amorphous In-Ga-Zn oxide (In:Ga:Zn = 2:1:3), Zn atom (bonded to 4 O; 3.65 Å from the defect) at interstitial H (charge -1; as H on metal; nearest metals Zn at 1.7 Å, Ga at 1.8 Å, In at 2.6 Å, Ga at 3.0 Å and Zn at 3.0 Å) by DFT-r2SCAN (remark: such values missed their lab check; a learned potential made the glass; usually not the lowest form at this charge) => C_Q(⁶⁷Zn) 12.3 MHz, electric field gradient asymmetry parameter 0.81
amorphous 3:1:1 indium-gallium-zinc oxide, Zn atom (bonded to 3 O at 1.88 to 1.94 Å), undefected host, quenched structure no. 5 by DFT-r2SCAN (remark: such values missed their lab check; a learned potential made the glass) => C_Q(⁶⁷Zn) 48.4 MHz, electric field gradient asymmetry parameter 0.44
amorphous 1:1:4 indium-gallium-zinc oxide, Zn atom (bonded to 4 O; 3.00 Å from the defect) at an O vacancy (charge 0; the missing O was bonded to 3 Zn; nearest metals Zn at 1.6 Å, Zn at 1.7 Å, Zn at 2.1 Å, Zn at 3.0 Å and Zn at 3.0 Å) by LAK on r2SCAN geometries (remark: such values missed their lab check; a learned potential made the glass) => C_Q(⁶⁷Zn) 17.8 MHz
amorphous Ga-Zn oxide (Ga:Zn = 1:5), Zn atom (bonded to 5 O; to 4 O without the defect; 2.64 Å from the defect) at interstitial H (charge -1; as a hydroxyl; nearest metals Zn at 2.3 Å, Zn at 2.4 Å, Zn at 2.6 Å, Ga at 2.6 Å and Zn at 2.6 Å) by LAK on r2SCAN geometries (remark: such values missed their lab check; a learned potential made the glass; metals trap two of the electrons, and in HSE06 such forms are almost never as stable as charge +1; includes a lasting rearrangement of the glass) => C_Q(⁶⁷Zn) 17.6 MHz
amorphous In-Zn-O with In:Zn = 1:3, Zn atom (bonded to 4 O; 3.19 Å from the defect) at an O vacancy holding one H (charge -1; as H on metal; the missing O was bonded to 1 In and 3 Zn; nearest metals Zn at 1.9 Å, Zn at 2.1 Å, Zn at 2.1 Å, In at 2.2 Å and Zn at 3.1 Å) by HSE06 on r2SCAN geometries (remark: such values missed their lab check; a learned potential made the glass; it may ionize in a larger cell; metals trap two of the electrons, and in HSE06 such forms are almost never as stable as charge +1) => C_Q(⁶⁷Zn) -21.2 MHz
amorphous 2:1:2 indium-gallium-zinc oxide, Zn atom (bonded to 4 O at 1.96 to 2.06 Å), undefected host, quenched structure no. 5 by HSE06 on r2SCAN geometries (remark: such values missed their lab check; a learned potential made the glass) => C_Q(⁶⁷Zn) 38.7 MHz
amorphous In-Zn oxide (In:Zn = 1:5), Zn atom (with a share of the trapped electrons; neighbours O at 1.97, 2.04 and 2.16 Å; nearest metal In at 2.61 Å; 3.68 Å from the defect) at an O vacancy holding one H (charge -1; as H on metal; the missing O was bonded to 2 In and 2 Zn; nearest metals Zn at 1.8 Å, In at 2.3 Å, In at 2.4 Å, Zn at 2.7 Å and Zn at 3.6 Å) by HSE06 on r2SCAN geometries (remark: such values missed their lab check; a learned potential made the glass; it may ionize in a larger cell; metals trap two of the electrons, and in HSE06 such forms are almost never as stable as charge +1; the sign means little, as η is near 1) => C_Q(⁶⁷Zn) -12.3 MHz, electric field gradient asymmetry parameter 0.99
amorphous Ga-Zn-O with Ga:Zn = 1:2, Zn atom (bonded to 4 O; 2.80 Å from the defect) at interstitial H (charge -1; as a hydroxyl; nearest metals Ga at 2.4 Å, Ga at 2.5 Å, Zn at 2.8 Å, Ga at 2.8 Å and Zn at 3.3 Å) by DFT-r2SCAN (remark: such values missed their lab check; a learned potential made the glass; it may ionize in a larger cell; metals trap two of the electrons, and in HSE06 such forms are almost never as stable as charge +1; includes a lasting rearrangement of the glass) => C_Q(⁶⁷Zn) -22.0 MHz, electric field gradient asymmetry parameter 0.86
amorphous In-Zn-O with In:Zn = 1:1, Zn atom (bonded to 4 O; 3.68 Å from the defect) at an O vacancy (charge 0; the missing O was bonded to 1 In and 2 Zn; nearest metals Zn at 1.4 Å, Zn at 1.7 Å, In at 1.9 Å, Zn at 3.4 Å and Zn at 3.5 Å) by LAK on r2SCAN geometries (remark: such values missed their lab check; a learned potential made the glass; the sign means little, as η is near 1) => C_Q(⁶⁷Zn) 21.8 MHz
amorphous In-Zn-O with In:Zn = 1:2, Zn atom (bonded to 4 O at 1.91 to 2.03 Å), undefected host, quenched structure no. 5 by HSE06 on r2SCAN geometries (remark: such values missed their lab check; a learned potential made the glass) => C_Q(⁶⁷Zn) -19.4 MHz
amorphous 1:3:2 indium-gallium-zinc oxide, Zn atom (bonded to 3 O; to 4 O without the defect; 2.40 Å from the defect) at an O vacancy with one H 3.6 Å away (charge -1; as H on metal; the missing O was bonded to 1 Ga and 3 Zn; the metals nearest to the vacant site are Zn at 1.2 Å, Ga at 1.6 Å, Zn at 2.4 Å, Ga at 3.0 Å and Ga at 3.5 Å) by LAK on r2SCAN geometries (remark: such values missed their lab check; a learned potential made the glass; metals trap two of the electrons, and in HSE06 such forms are almost never as stable as charge +1) => C_Q(⁶⁷Zn) 36.3 MHz
amorphous In-Ga-Zn oxide (In:Ga:Zn = 1:3:6), Zn atom (bonded to 4 O; 3.77 Å from the defect) at an O vacancy holding one H (charge +1; as H on metal; the missing O was bonded to 1 Ga and 2 Zn; nearest metals Zn at 1.8 Å, Ga at 1.8 Å, Ga at 2.8 Å, Zn at 2.9 Å and Zn at 3.4 Å) by HSE06 on r2SCAN geometries (remark: such values missed their lab check; a learned potential made the glass) => C_Q(⁶⁷Zn) -19.6 MHz
amorphous In-Zn oxide (In:Zn = 2:1), Zn atom (bonded to 4 O; 2.79 Å from the defect) at interstitial H (charge -1; as H on metal; nearest metals In at 1.9 Å, In at 2.0 Å, Zn at 2.5 Å, Zn at 2.8 Å and In at 3.0 Å) by LAK on r2SCAN geometries (remark: such values missed their lab check; a learned potential made the glass; usually not the lowest form at this charge) => C_Q(⁶⁷Zn) -21.7 MHz
amorphous InGaZnO4, Zn atom (bonded to 5 O; 3.68 Å from the defect) at an O vacancy with one H 2.4 Å away (charge -1; as H on metal; the missing O was bonded to 3 In and 1 Ga; the metals nearest to the vacant site are Ga at 1.4 Å, In at 1.9 Å, In at 2.1 Å, In at 2.5 Å and Ga at 3.4 Å) by LAK on r2SCAN geometries (remark: such values missed their lab check; a learned potential made the glass; it may ionize in a larger cell; metals trap two of the electrons, and in HSE06 such forms are almost never as stable as charge +1) => C_Q(⁶⁷Zn) 29.0 MHz
amorphous 5:1:6 indium-gallium-zinc oxide, Zn atom (bonded to 5 O; 3.57 Å from the defect) at an O vacancy holding one H (charge +1; as H on metal; the missing O was bonded to 3 In and 1 Zn; nearest metals Zn at 2.0 Å, In at 2.3 Å, In at 2.4 Å, In at 2.8 Å and In at 2.8 Å) by HSE06 on r2SCAN geometries (remark: such values missed their lab check; a learned potential made the glass; the sign means little, as η is near 1) => C_Q(⁶⁷Zn) -18.5 MHz
amorphous 1:4:1 indium-gallium-zinc oxide, Zn atom (bonded to 4 O; 2.93 Å from the defect) at an O vacancy holding two H (charge +2; as one H on metal and a hydroxyl; the missing O was bonded to 1 In, 1 Ga and 1 Zn; nearest metals Ga at 2.1 Å, Zn at 2.2 Å, In at 2.7 Å, Ga at 2.8 Å and Zn at 3.1 Å) by DFT-r2SCAN (remark: such values missed their lab check; a learned potential made the glass) => C_Q(⁶⁷Zn) 18.6 MHz, electric field gradient asymmetry parameter 0.54